- Zn2MgSb2 [P-3m1]: RPA@r2SCAN formation energy per atom -0.23 eV per atom
- RuAl2 [Fm-3m]: SevenNet-l3i5 (machine-learned potential) formation energy per atom -0.38 eV per atom
- Ga4SSe3Te2 [R3m]: rVV10 formation energy per atom -0.32 eV per atom
- Zr2GaS4 [P2/m]: SG4 formation energy per atom -1.28 eV per atom
- PdTaTe3S [P3m1]: HSE06+D3(BJ) formation energy per atom -0.35 eV per atom
- VSiGe [P3212]: r²SCAN formation energy per atom -0.26 eV per atom
- W3Al [Pm-3n]: rSCAN formation energy per atom -0.10 eV per atom
- AgC2SeSO6F6 [P1]: r2SCAN+D3(BJ) formation energy per atom -1.18 eV per atom
- Al2GaFe3 [P4/mmm]: HSE (remark: doubtful: it relaxed to a cell whose proportions differ from the given one's by over 8%) formation energy per atom -0.11 eV per atom
- GaIr2Mo [P4/mmm]: BEEF-vdW formation energy per atom -0.37 eV per atom
- RhPdCuAl [F-43m]: mBEEF formation energy per atom -0.71 eV per atom
- Cd2Ca2AsS2Cl [Imm2]: WC formation energy per atom -1.30 eV per atom
- Cr6N [P-31m]: GGA-PBEsol formation energy per atom -0.05 eV per atom
- Ga2TeS4 [C2/m]: vdW-DF2 formation energy per atom -0.52 eV per atom
- Zn2PtHf [F-43m]: r²SCAN formation energy per atom -0.61 eV per atom
- ZrGeO4 [Cmmm]: vdW-DF-cx formation energy per atom -2.58 eV per atom
- VTi4HfN6 [P4/mmm]: r2SCAN+SOC (remark: doubtful: it includes the strain energy of another functional's geometry) formation energy per atom -1.78 eV per atom
- BeMgGe2As4 [I-4]: r²SCAN formation energy per atom -0.27 eV per atom
- Ti4CoP [I422]: PET-OMat-S (machine-learned potential) formation energy per atom -0.64 eV per atom
- Pb5SnFe6 [Imm2]: r²SCAN formation energy per atom 0.27 eV per atom
- HgZn3SeTe3 [Amm2]: MACE-MPA-0 (machine-learned potential) formation energy per atom -0.42 eV per atom
- In3AlS8 [Cm]: optPBE-vdW (remark: doubtful: it includes the strain energy of another functional's geometry) formation energy per atom -0.61 eV per atom
- ZnCoPb2O2Se2 [P3m1]: GGA-PBEsol (remark: not the ground state) formation energy per atom -0.70 eV per atom
- Hg5CdS2Se4 [P1]: HSE formation energy per atom -0.37 eV per atom
- VWSi4 [P4/nmm]: PET-OMat-S (machine-learned potential) formation energy per atom -0.37 eV per atom
- CuPd2Mg [Fm-3m]: TPSS (remark: doubtful: it includes the strain energy of another functional's geometry) formation energy per atom -0.46 eV per atom
- In4N3P [Pm]: PET-OMat-S (machine-learned potential) formation energy per atom 0.07 eV per atom
- ScBN2 [P2/m]: HSE (remark: doubtful: it includes the strain energy of another functional's geometry) formation energy per atom -0.46 eV per atom
- AlAuPd2 [P4/mmm]: GGA-PBEsol formation energy per atom -0.63 eV per atom
- Zn4MgSSe4 [R3m]: r2SCAN+SOC (remark: doubtful: it includes the strain energy of another functional's geometry) formation energy per atom -0.98 eV per atom
- Ag2AuTlTiTe4 [P-42m]: GGA-PBEsol formation energy per atom -0.23 eV per atom
- SnHgCu2S3Te [Cm]: r2SCAN+SOC formation energy per atom -0.33 eV per atom